First-principles data

Li3In2 (R-3m) was studied in r²SCAN, where its intraband plasma frequency equals 5.46 eV, its rms band velocity at the Fermi level equals 10.4 ×10⁵ m/s, its product of electrical resistivity ρ and carrier mean free path λ equals 17.3 ×10⁻¹⁶ Ω m², its smallest intraband plasma frequency equals 4.75 eV, its maximum plasma frequency equals 5.79 eV and its resistivity–mean free path product along the best axis equals 15.6 ×10⁻¹⁶ Ω m².

Within r²SCAN, HfZrIrPd (F-43m) is found to have an intraband plasma frequency of 5.32 eV, an rms band velocity at the Fermi level of 5.04 ×10⁵ m/s and a product of electrical resistivity ρ and carrier mean free path λ of 8.98 ×10⁻¹⁶ Ω m².

Ag4Ge2Te5 (R-3m) was studied in r²SCAN+rVV10, where its intraband plasma frequency equals 2.55 eV, its rms band velocity at the Fermi level equals 3.90 ×10⁵ m/s, its product of electrical resistivity ρ and carrier mean free path λ equals 32.3 ×10⁻¹⁶ Ω m², its smallest intraband plasma frequency equals 1.38 eV, its maximum plasma frequency equals 2.96 eV and its resistivity–mean free path product along the best axis equals 24.5 ×10⁻¹⁶ Ω m².

GdCr2Al20 (Fd-3m) was studied in r²SCAN, where its intraband plasma frequency equals 2.95 eV, its rms band velocity at the Fermi level equals 3.65 ×10⁵ m/s, its product of electrical resistivity ρ and carrier mean free path λ equals 23.5 ×10⁻¹⁶ Ω m² and its charge-current spin polarization Pj equals -4 %.

Within r²SCAN, CaLaNi2Al4 (Amm2) is found to have an intraband plasma frequency of 3.58 eV, an rms band velocity at the Fermi level of 3.96 ×10⁵ m/s, a product of electrical resistivity ρ and carrier mean free path λ of 16.7 ×10⁻¹⁶ Ω m², a smallest intraband plasma frequency of 3.24 eV, a maximum plasma frequency of 4.16 eV and a resistivity–mean free path product along the best axis of 13.2 ×10⁻¹⁶ Ω m².

MoNiAu2 (P4mm) was studied in r²SCAN, where its intraband plasma frequency equals 5.11 eV, its rms band velocity at the Fermi level equals 4.64 ×10⁵ m/s, its product of electrical resistivity ρ and carrier mean free path λ equals 9.60 ×10⁻¹⁶ Ω m², its smallest intraband plasma frequency equals 4.33 eV, its maximum plasma frequency equals 5.46 eV and its resistivity–mean free path product along the best axis equals 8.37 ×10⁻¹⁶ Ω m².

La2CuAl7 (P4mm) was studied in r²SCAN, where its intraband plasma frequency equals 2.82 eV, its rms band velocity at the Fermi level equals 4.86 ×10⁵ m/s, its product of electrical resistivity ρ and carrier mean free path λ equals 32.3 ×10⁻¹⁶ Ω m², its smallest intraband plasma frequency equals 2.52 eV, its maximum plasma frequency equals 2.96 eV and its resistivity–mean free path product along the best axis equals 30.4 ×10⁻¹⁶ Ω m².

Within r²SCAN+rVV10, Ag2CuAlTe4 (I-4) is found to have an intraband plasma frequency of 3.13 eV, an rms band velocity at the Fermi level of 3.65 ×10⁵ m/s, a product of electrical resistivity ρ and carrier mean free path λ of 21.0 ×10⁻¹⁶ Ω m², a smallest intraband plasma frequency of 3.12 eV, a maximum plasma frequency of 3.14 eV and a resistivity–mean free path product along the best axis of 20.1 ×10⁻¹⁶ Ω m².

Ir6Sn5B2 (P-62m) was studied in r²SCAN, where its intraband plasma frequency equals 3.17 eV, its rms band velocity at the Fermi level equals 5.71 ×10⁵ m/s, its product of electrical resistivity ρ and carrier mean free path λ equals 29.6 ×10⁻¹⁶ Ω m², its smallest intraband plasma frequency equals 2.89 eV, its maximum plasma frequency equals 3.66 eV and its resistivity–mean free path product along the best axis equals 21.1 ×10⁻¹⁶ Ω m².

Ba2Ag6Ga3 (P-62m) was studied in r²SCAN, where its intraband plasma frequency equals 3.70 eV, its rms band velocity at the Fermi level equals 4.40 ×10⁵ m/s, its product of electrical resistivity ρ and carrier mean free path λ equals 19.3 ×10⁻¹⁶ Ω m², its smallest intraband plasma frequency equals 3.69 eV, its maximum plasma frequency equals 3.71 eV and its resistivity–mean free path product along the best axis equals 18.5 ×10⁻¹⁶ Ω m².

Within r²SCAN, TiCoRuZn (F-43m) is found to have an intraband plasma frequency of 3.28 eV, an rms band velocity at the Fermi level of 2.42 ×10⁵ m/s and a product of electrical resistivity ρ and carrier mean free path λ of 12.7 ×10⁻¹⁶ Ω m².

Within r²SCAN, Zr3Tc2Au (P4/mmm) is found to have an intraband plasma frequency of 4.64 eV, an rms band velocity at the Fermi level of 4.83 ×10⁵ m/s, a product of electrical resistivity ρ and carrier mean free path λ of 11.7 ×10⁻¹⁶ Ω m², a smallest intraband plasma frequency of 4.43 eV, a maximum plasma frequency of 5.03 eV and a resistivity–mean free path product along the best axis of 10.0 ×10⁻¹⁶ Ω m².